According to r2SCAN, Au6Mg5Cu3 in Amm2 (remark: doubtful: the cell and its end members may not have kept one structure) has a ΔH_mix relative to Au3Mg4 (I4/mmm) and Au3Cu4 (I4/mmm) of -4.556 meV atom⁻¹.